{"formula": "BaSrTiZrO₆", "sg": "Pmmm", "case": "cell parameters taken from BaSrHfZrO₆", "xc": "DFT-PBEsol", "average nearest-neighbour interatomic distance [Å]": 2.210, "average of the 6 shortest interatomic distances from the Ti site [Å]": 2.029}
{"formula": "GeTiO4", "sg": "P-421m", "case": "+1.6% biaxial strain in the (001) plane, other dimensions held", "xc": "DFT-PBE", "average nearest-neighbour interatomic distance [Å]": 1.930, "distance from oxygen to the closest atom in its first coordination shell [Å]": 1.916, "maximum distance from O to its first-shell neighbors [Å]": 2.025}
{"formula": "Ge3Si3N8", "sg": "Imm2", "case": "+2.25% shear strain between [001] and [010]", "xc": "DFT-PBE", "average nearest-neighbour interatomic distance [Å]": 1.870, "distance from nitrogen to the closest atom in its first coordination shell [Å]": 1.804, "maximum distance from N to its first-shell neighbors [Å]": 2.020}
{"formula": "CdHgTe₂", "sg": "P3m1", "case": "under biaxial strain of +2% in the (0001) plane, other dimensions fixed", "xc": "DFT-PBEsol", "average nearest-neighbour interatomic distance [Å]": 2.845, "distance from mercury to the closest atom in its first coordination shell [Å]": 2.854, "maximum distance from Hg to its first-shell neighbors [Å]": 2.855}
{"formula": "Bi3SbTe6", "sg": "R3m", "case": "-3% biaxial strain in the (0001) plane, other dimensions held", "xc": "PBE+D3(BJ)", "average nearest-neighbour interatomic distance [Å]": 3.043, "distance from bismuth to the closest atom in its first coordination shell [Å]": 3.029, "maximum distance from Bi to its first-shell neighbors [Å]": 3.190}
{"formula": "osmium disulfide", "sg": "Pa-3", "case": "cell parameters taken from FeS₂", "xc": "DFT-PBE", "average nearest-neighbour interatomic distance [Å]": 2.175, "average of the 6 shortest interatomic distances from the Os site [Å]": 2.260}
{"formula": "Ta₃FeS₆", "sg": "P6₃22", "case": "-1.5% uniaxial deformation along [0001], cell otherwise fixed", "xc": "DFT-PBEsol", "average nearest-neighbour interatomic distance [Å]": 2.311, "distance from tantalum to the closest atom in its first coordination shell [Å]": 2.434, "maximum distance from Ta to its first-shell neighbors [Å]": 2.473}
{"formula": "Lu₂ScAlO₆", "sg": "P4/mmm", "case": "cell parameters taken from La₂ScAlO₆", "xc": "DFT-PBE", "average nearest-neighbour interatomic distance [Å]": 2.081, "average of the 12 shortest interatomic distances from the Lu site [Å]": 2.794}
{"formula": "Mg₆ZnS₇", "sg": "R-3m", "case": "+2% uniaxial deformation along [0001], cell otherwise fixed", "xc": "DFT-PBEsol", "average nearest-neighbour interatomic distance [Å]": 2.590, "distance from zinc to the closest atom in its first coordination shell [Å]": 2.548, "maximum distance from Zn to its first-shell neighbors [Å]": 2.548}
{"formula": "Zn₂SeTe", "sg": "R3m", "case": "under biaxial strain of +2.4% in the (0001) plane, other dimensions fixed", "xc": "DFT-PBEsol", "average nearest-neighbour interatomic distance [Å]": 2.531, "distance from tellurium to the closest atom in its first coordination shell [Å]": 2.621, "maximum distance from Te to its first-shell neighbors [Å]": 2.653}
{"formula": "GeSi₂O₆", "sg": "C222", "case": "under biaxial strain of +3.6% in the (100) plane, other dimensions fixed", "xc": "DFT-PBEsol", "average nearest-neighbour interatomic distance [Å]": 1.655, "distance from germanium to the closest atom in its first coordination shell [Å]": 1.760, "maximum distance from Ge to its first-shell neighbors [Å]": 1.760}
{"formula": "AlMoCo6", "sg": "P-6m2", "case": "+1.6% biaxial strain in the (11-20) plane, other dimensions held", "xc": "DFT-PBE", "average nearest-neighbour interatomic distance [Å]": 2.514, "distance from molybdenum to the closest atom in its first coordination shell [Å]": 2.540, "maximum distance from Mo to its first-shell neighbors [Å]": 2.582}
{"formula": "ZrV₂SSe₅", "sg": "P3m1", "case": "under biaxial strain of -3.6% in the (0001) plane, other dimensions fixed", "xc": "PBE+D3(BJ)", "average nearest-neighbour interatomic distance [Å]": 2.499, "distance from selenium to the closest atom in its first coordination shell [Å]": 2.476, "maximum distance from Se to its first-shell neighbors [Å]": 2.640}
{"formula": "Cd₂ZnS₂Se", "sg": "P3m1", "case": "shear strain of +4.5% between the [0001] and [1-100] directions", "xc": "DFT-PBE", "average nearest-neighbour interatomic distance [Å]": 2.510, "distance from zinc to the closest atom in its first coordination shell [Å]": 2.467, "maximum distance from Zn to its first-shell neighbors [Å]": 2.487}
{"formula": "InSnO₃Br", "sg": "Pmmm", "case": "under biaxial strain of +2.4% in the (001) plane, other dimensions fixed", "xc": "DFT-PBEsol", "average nearest-neighbour interatomic distance [Å]": 2.146, "distance from indium to the closest atom in its first coordination shell [Å]": 2.008, "maximum distance from In to its first-shell neighbors [Å]": 2.008}
{"formula": "tin monoxide", "case": "free-standing 2D crystal, in-plane strain: -1%, biaxial", "xc": "DFT (LDA)", "average nearest-neighbour interatomic distance [Å]": 2.121, "distance between the outermost atomic planes [Å]": 2.708, "distance from oxygen to the closest atom in its first coordination shell [Å]": 2.121, "maximum distance from O to its first-shell neighbors [Å]": 2.159}
{"formula": "PbSrPt₂O₆", "sg": "P-6m2", "case": "cell parameters taken from BaSrPt₂O₆", "xc": "DFT (r2SCAN)", "average nearest-neighbour interatomic distance [Å]": 2.187, "average of the 6 shortest interatomic distances from the Pb site [Å]": 2.783}
{"formula": "AgAsO₂", "sg": "P4mm", "case": "cell parameters taken from AgSbO₂", "xc": "PBE+D3(BJ)", "average nearest-neighbour interatomic distance [Å]": 2.135, "average of the 4 shortest interatomic distances from the As site [Å]": 2.037}
{"formula": "Mg₃Zn₂O₅", "sg": "C2/m", "case": "under biaxial strain of +1.6% in the (001) plane, other dimensions fixed", "xc": "DFT-PBE", "average nearest-neighbour interatomic distance [Å]": 2.139, "distance from magnesium to the closest atom in its first coordination shell [Å]": 2.118, "maximum distance from Mg to its first-shell neighbors [Å]": 2.170}
{"formula": "tin monosulfide", "case": "free-standing 2D crystal", "xc": "DFT-PBEsol", "average nearest-neighbour interatomic distance [Å]": 2.556, "distance between the outermost atomic planes [Å]": 2.841, "lattice parameter a [Å]": 4.036, "unit-cell parameter b [Å]": 4.088, "average of the 5 shortest interatomic distances from the S site [Å]": 2.823}
{"formula": "TiSnS4", "case": "sheet, -2% biaxial strain in its plane", "xc": "DFT-PBE", "average nearest-neighbour interatomic distance [Å]": 2.470, "distance between the outermost atomic planes [Å]": 2.962, "distance from tin to the closest atom in its first coordination shell [Å]": 2.532, "maximum distance from Sn to its first-shell neighbors [Å]": 2.601}
{"formula": "W₅Mo₃", "sg": "P2", "case": "shear strain of +1.12% between the [001] and [010] directions", "xc": "DFT (r2SCAN)", "average nearest-neighbour interatomic distance [Å]": 2.728, "distance from molybdenum to the closest atom in its first coordination shell [Å]": 2.725, "maximum distance from Mo to its first-shell neighbors [Å]": 2.756}
{"formula": "trigonal GST", "case": "cell parameters taken from Ge₂Bi₂Te₅", "xc": "r2SCAN+rVV10", "average nearest-neighbour interatomic distance [Å]": 3.001, "average of the 6 shortest interatomic distances from the Sb site [Å]": 3.104}
{"formula": "Ti₂TaMoAl₁₂", "sg": "P4/mmm", "case": "shear strain of +1.5% between the [110] and [001] directions", "xc": "DFT (r2SCAN)", "average nearest-neighbour interatomic distance [Å]": 2.689, "distance from tantalum to the closest atom in its first coordination shell [Å]": 2.692, "maximum distance from Ta to its first-shell neighbors [Å]": 2.884}